{"compound": "α-cristobalite SiO2(101) with 4.9 single silanols per nm²", "system": "C atom (in C5H5Mg; bonded to H, 2 C and Mg; one of 5 alike) of the adsorbed product of the step O-H* + MgCp2 → O-Mg(C5H5)* + CpH, coverage 0.61 per nm²", "method": "HSE06 ΔSCF on r2SCAN+rVV10 geometries", "remark": "its lab check passed, but had no case like this; the product may have lower forms", "C 1s XPS binding energy referred to the vacuum level of the surface before adsorption and calibrated to a single measured peak [eV]": 289.64}